First-principles data

| compound | functional | remark | result |
|---|---|---|---|
| LaOBr(001)/AlInP2(100) [zincblende (110)] interface | r2SCAN+rVV10 | - | ideal work of separation 0.186 J m-2; d_min (film–substrate) 3.41 Å; potential step due to the interface dipole -0.236 eV |
| Ta(110)/Ge(100) interface, lattice match 3 | r2SCAN+rVV10 | this method failed a lab check: work of separation | ideal work of separation 3.15 J m-2 |
| TaRu(110)/Ni3P(101) interface, lattice match 2 | r2SCAN+rVV10 | - | ideal work of separation 4.54 J m-2; d_min (film–substrate) 2.29 Å; work function of the film minus that of the substrate -0.314 eV |
| P41212 SiO2(001) on Pnma NdBO3(101) | r2SCAN+rVV10 | - | ideal work of separation 2.07 J m-2; d_min (film–substrate) 1.69 Å; potential step due to the interface dipole 4.60 eV |
| InAs(100)/BiInO3(110) interface, lattice match 2 | r2SCAN+rVV10 | - | ideal work of separation 1.11 J m-2; d_min (film–substrate) 2.11 Å; potential step due to the interface dipole 0.490 eV |
| F-43m InP(100) on F-43m CuI(100), fit 2 | r2SCAN+rVV10 | - | ideal work of separation 1.77 J m-2; d_min (film–substrate) 2.19 Å; potential step due to the interface dipole -0.155 eV |
| Pt(111)/NbB2(0001) interface, lattice match 3 | r2SCAN+rVV10 | - | ideal work of separation 5.75 J m-2; d_min (film–substrate) 2.52 Å; work function of the film minus that of the substrate 1.15 eV |
| NdNbO4(010)/LaNbO4(010) interface | r2SCAN+rVV10 | - | ideal work of separation 1.88 J m-2; d_min (film–substrate) 2.46 Å; potential step due to the interface dipole 0.113 eV |
| P63mc CdBr2(0001) [4H polytype] on P-4m2 AlInAs2(112) [zincblende (110)] | r2SCAN+rVV10 | - | ideal work of separation 0.185 J m-2; d_min (film–substrate) 3.61 Å; potential step due to the interface dipole -0.0753 eV |
| AgGaTe2(110)/AgAlTe2(110) interface | r2SCAN+rVV10 | - | ideal work of separation 0.842 J m-2; d_min (film–substrate) 2.62 Å; potential step due to the interface dipole -0.0310 eV |
| AgInTe2(110)/PbTe(110) interface, lattice match 2 | r2SCAN+rVV10 | - | ideal work of separation 0.703 J m-2; d_min (film–substrate) 2.81 Å; potential step due to the interface dipole 0.388 eV |
| VH2(111)/K2Te(111) interface | r2SCAN+rVV10 | this method failed a lab check: work of separation | ideal work of separation 0.256 J m-2 |